First-principles data

Task: estimate the r²SCAN+rVV10 result for a free-standing (111) film of 5 cation layers cut from cubic (fluorite, Fm-3m) CeO2 (with 2 × (O added as a peroxide) on each face per 51 Å² cell) (remark: not checked against measurements).
Answer: cation sublattice layer spacing L1–L2 (L1 at the surface, both faces averaged) 3.135 Å and cation sublattice layer spacing L2–L3 (L1 at the surface, both faces averaged) 3.135 Å

Q: What does HSE06 on r²SCAN geometries give for Cu on Al's site at the Al core of the 30° Shockley partial in AlAs (space group F-43m) (Burgers vector 1/6⟨112⟩, line along ⟨110⟩, glide plane (111), core structure: glide set, with its core atoms paired along the line, one defect per 16.1 Å of line) (remark: the same calculation in r2SCAN missed its lab check in Si)?
A: The defect–dislocation binding energy at E$_{F}$ = E$_{V}$ + 0.86 eV, positive for attraction is 1.87 eV and the defect–dislocation binding energy at E$_{F}$ = E$_{V}$ + 1.83 eV, positive for attraction is 0.00 eV.

Task: estimate the r²SCAN ΔSCF on r²SCAN+rVV10 geometries result for a surface S atom (bonded to H and 3 Zn; donating an H bond to Br; 0.2 Å below the adsorbate-free surface's top heavy atom) beside reacted HBr (split into Br (on Zn) and H (on S)) on bare zinc-blende ZnS(110) (coverage 0.82 × 10¹⁴ cm⁻²) (remark: its lab check passed, but had no case like this; other products may be lower).
Answer: S 2p3/2 binding energy (referenced to the vacuum level of the adsorbate-free surface, calibrated to one measured line) 168.09 eV, S 2p3/2 binding energy shift relative to the substrate peak 1.01 eV, S 2p3/2 initial-state shift vs. the substrate line 0.73 eV and final-state contribution to the S 2p3/2 core-level shift relative to the substrate peak 0.28 eV

Task: estimate the r2SCAN meta-GGA result for a Ga atom (bonded to 4 O; 3.82 Å from the defect) at interstitial H (charge -1; as a hydroxyl; nearest metals Ga at 2.3 Å, Ga at 2.5 Å, Ga at 2.6 Å, Zn at 2.7 Å and Ga at 2.9 Å) in amorphous oxide of Ga and Zn in the atomic ratio 5:1 (remark: such values missed their lab check; a learned potential made the glass; metals trap two of the electrons).
Answer: ⁷¹Ga NMR quadrupolar coupling parameter C_Q -11.3 MHz and asymmetry parameter η of the electric field gradient tensor 0.13

Task: estimate the optB88-vdW//rev-vdW-DF2 result for the dissociation of adsorbed CH$_{3}$CH(CH$_{3}$)OH into adsorbed CH$_{3}$CH(CH$_{2}$)OH and H on CH$_{2}$CHCH$_{2}$-precovered Mo(110) (2.7 CH$_{2}$CHCH$_{2}$ per nm²) (simulation cell of 1.12 nm² in the surface plane) (remark: the same calculation in rev-vdW-DF2 missed its lab check on clean surfaces' barriers; any barrier to entering the layer is left out).
Answer: E$_{TS}$ relative to the gas-phase reactant 0.23 eV

Q: What does RPBE give for a 3-atom Mo cluster on bare IrO2(110) (unreacted with the surface) (remark: the same calculation in r2SCAN+rVV10 missed its lab check; may include a change of the surface itself; rests on an intact structure that is metastable against reacting with the surface; the thin slab distorts)?
A: The relative energy of the upright or heaped isomer with respect to the flat-lying isomer is 2.42 eV.

Task: estimate the LAK ΔSCF on r²SCAN geometries result for an O atom (neighbours Ga at 1.88 Å (which has 4 O), Zn at 1.99 Å (4 O), Zn at 2.08 Å (5 O), Zn at 2.20 Å (4 O); 2.79 Å from the defect) at an O vacancy (charge 0; the missing O was bonded to 2 In and 2 Zn; nearest metals Zn at 1.4 Å, In at 1.8 Å, Zn at 2.3 Å, In at 3.1 Å and Zn at 3.2 Å) in amorphous multicomponent oxide with In, Ga and Zn cations in a mole ratio of 1:3:2 (remark: not checked against measurements; a learned potential made the glass).
Answer: O 1s BE shift vs. mean O BE of the defect-free film 0.11 eV

Task: estimate the rev-vdW-DF2 result for a 3-atom cobalt cluster supported on α-cristobalite SiO$_{2}$(101) with Si-H groups at a coverage of 4.9 nm⁻² (most stable structure located, not reacted with the substrate) (remark: the same calculation in r2SCAN+rVV10 missed its lab check; rests on an intact structure that is metastable against reacting with the surface; a cluster reacted with the surface in this method; the flat form may be barely stable, or a saddle; the heaped form may be barely stable, or a saddle).
Answer: per-atom dissociation energy of the supported cluster into isolated adatoms 2.13 eV, energy cost of splitting off one atom as an isolated adatom 3.30 eV, energy per metal atom referenced to the bulk phase of the metal 2.84 eV and average energy per atom needed to remove all atoms of the cluster from the surface to vacuum as free atoms 2.33 eV

Q: What does HSE06//r²SCAN+rVV10 give for the removal of one surface atom as H2O(g) on clean (111) surface of Cu$_{2}$O following HCl adsorption to a coverage of 2.4 molecules/nm² (lateral cell area of 1.24 nm²) (remark: not checked against measurements; a rebuilt layer, which a real surface needn't reach; an upper bound)?
A: The removal energy at the easiest site found, with any ligands taken from the surface is 2.17 eV.

Q: What does r²SCAN+rVV10 give for one N atom on free-standing monolayer 1H-WS$_{2}$ with two S vacancies, one in each face and as close as they can be (at the transition state for permeation) (remark: bonds of the sheet break open)?
A: The net spin magnetic moment μ$_{s}$ is 1 μB.

Q: What does r2SCAN meta-GGA give for C$_{Si}$-Mg$_{Si}$ in 4H-carborundum (space group No. 186) (4H polytype, charge +1, Cs symmetry, local vibrational mode: the 2nd highest of 4) (remark: the ground state's spin is unsure; may lie within the host's longitudinal optical band)?
A: The harmonic wavenumber ν̃ is 975 cm-1.

Q: What does HSE06 on r²SCAN geometries give for an In atom (bonded to 5 O; 3.15 Å from the defect) at interstitial H (charge -1; as a hydroxyl; nearest metals Ga at 2.6 Å, In at 2.6 Å, In at 2.6 Å, Ga at 3.1 Å and In at 3.2 Å) in amorphous In-Ga oxide (In:Ga = 1:1) (remark: such values missed their lab check, which had only other elements; a learned potential made the glass; it may ionize in a larger cell; metals trap two of the electrons, and in HSE06 such forms are almost never as stable as charge +1; includes a lasting rearrangement of the glass)?
A: The ¹¹⁵In NMR quadrupolar coupling parameter C_Q is 235 MHz.

Task: estimate the r2SCAN meta-GGA result for an unsupported nanowire of diameter 0.94 nm with its axis along [100], made of PtAl$_{2}$ (platinum dialuminide) (space group No. 225) (24-atom Al$_{16}$Pt$_{8}$ repeat unit) (remark: this method missed its lab check on elements' work functions).
Answer: WF 4.09 eV

Task: estimate the DFT (PBEsol) result for a single O adatom on bare InP(110) (remark: the same calculation in r2SCAN+rVV10 missed its lab check on barriers).
Answer: E$_{a}$ for hopping along the second-fastest diffusion direction 1.867 eV

Q: What does HSE06 ΔSCF on r²SCAN+rVV10 geometries give for a Ti atom (in Br2HOTi; bonded to O and 2 Br, and to 2 O of the surface) of the adsorbed product of the step O-TiBr3* + H2O → O-TiBr2(OH)* + HBr (earlier: TiBr4 binds at O-H and loses Br as HBr) on hydroxylated anatase TiO$_{2}$(001) at a terminal OH coverage of 4.7 nm⁻² (coverage 0.78 × 10¹⁴ cm⁻²) (remark: its lab check passed, but had no case like this; the real surface's full reconstruction is left out; the product may have lower forms; less sure for a transition metal in a compound)?
A: The Ti 2p3/2 binding energy shift relative to the substrate peak is -0.86 eV.

Q: What does r²SCAN ΔSCF on r²SCAN+rVV10 geometries give for a C atom (bonded to 4 C) of intact adsorbed dicobalt hexacarbonyl tert-butylacetylene on monoclinic HfO$_{2}$(-111) fluorinated to 18.3 F atoms/nm² (coverage 0.76 × 10¹⁴ cm⁻²) (remark: not checked against measurements; the surface is metastable, as it has a lower form; a bond of the surface opens; less sure, as electrons probably drifted into a level that the hole pulls down)?
A: The core-level C 1s binding-energy shift (relative to C bonded to 4 C in gaseous CCTBA) is 0.15 eV and the final-state (screening) part of the C 1s shift (relative to C bonded to 4 C in gaseous CCTBA) is -0.64 eV.

Q: What does DD-r²SCAN give for Mg$_{Zr}$-Ta$_{Zr}$ in monoclinic zirconium oxide (space group No. 14) (global-minimum configuration found for each charge state) (remark: the supercell may bias an open shell's anisotropy; not checked against measurements)?
A: The change in formation energy per unit tensile biaxial strain in the (001) plane for charge state -2 with the Fermi level at the valence band maximum is 5 meV/% and the dE_f/dε (uniaxial stress ∥ [100], tensile ε > 0, q = -2, E$_{F}$ = E$_{VBM}$) is -79 meV/%.

Q: What does PBE0-D3(BJ) on r²SCAN+rVV10 geometries give for the reaction Si-O + HBr → Si-Br + H-O of one molecule with one Si-O bond in Si$_{4}$O$_{5}$N$_{2}$ in non-crystalline form (representative scissile bond of 1.66 Å, attacked Si center bearing 3 O and 1 N, departing O 2-fold coordinated by Si with a bond angle of 93°) (remark: barely checked against measurements; a learned potential made the glass; probably about 0.2 eV too low, to judge by coupled cluster on molecules; the attacked bond doesn't fully break)?
A: The reaction barrier measured from the free molecule and the empty glass is 2.11 eV and the barrier height from the molecule's lowest-energy configuration adjacent to the bond is 0.82 eV.

Q: What does PBE0-D3(BJ)/SMD//B3LYP-D4 give for the aqueous cleavage of the Si-Si bond of SiH(SiH3)(OH)-SiH3 (a cluster model of silicon) by F⁻ with NH4⁺ (3 further explicit waters, etchant at 1 mol/L, its parts already together, an alternative to the lowest path found, associative path) (remark: this method missed its lab check)?
A: The free energy of activation ΔG$_{act}$ (25 °C, max. rise from reactants or any prior minimum) is 71.9 kJ/mol.

Q: What does r²SCAN+rVV10 give for a short-circuited metal/insulator/metal stack of monoclinic P21/c Hf$_{0.5}$Zr$_{0.5}$O$_{2}$(001) with O-terminated IrO$_{2}$(100) contacts on both sides (8 cation planes thick, ordered alloy, clamped to the polar phase's lattice, twofold axis a along the polar phase's long axis, rutile IrO2 strained to fit the film, abrupt single-domain model) (remark: not checked against measurements; the reference film became distorted at an interface)?
A: The E − E$_{polar}$ for the same capacitor stack is 10 meV per formula unit and the interfacial and field component of the energy relative to the capacitor with a polar film is 0.43 J m-2.

Task: estimate the transition-state theory on PBEsol with r²SCAN+rVV10's prefactor result for a single Al atom adsorbed at an A-type, square-microfaceted step of Re(0001) (remark: the same calculation in r2SCAN+rVV10 missed its lab check on barriers; the prefactor is assumed, and may be tenfold off).
Answer: step-edge exchange rate per path for adatom descent at 25 °C 650 s⁻¹, step-edge exchange rate per path for adatom descent at 100 °C 58000 s⁻¹, step-edge exchange rate per path for adatom descent at 250 °C 9.7e+06 s⁻¹ and step-edge exchange rate per path for adatom descent at 400 °C 1.7e+08 s⁻¹

Q: What does HSE06 hybrid DFT give for Ca$_{Ga}$-Hf$_{Ga}$ in monoclinic gallia (charge +1, spin 1/2, on the Ga site with 6 O at a mean 2.00 Å and the Ga site with 6 O at a mean 2.00 Å, about C1 symmetry, nucleus: Hf with 6 O at 1.96 to 2.16 Å, part of the defect, 5.16 Å from the atom with the most spin)?
A: The net spin within the atom's Voronoi cell is 0.000 electrons.

Q: What does rev-vdW-DF2//r²SCAN+rVV10 give for the reaction F(g) → F(surface) on clean Au(111) surface after uptake of 1.1 F atoms/nm² (lateral cell area of 0.87 nm²) (remark: r2SCAN+rVV10 missed its lab check)?
A: The mean energy of reaction for building up this coverage from zero is -2.92 eV.

Q: What does PBEsol on r²SCAN geometries give for Cr$_{Ni}$ in NiAl (nickel monoaluminide) (space group No. 221) (remark: not checked against measurements)?
A: The solution energy of Cr relative to bulk Cr and bulk Ni is 1.92 eV.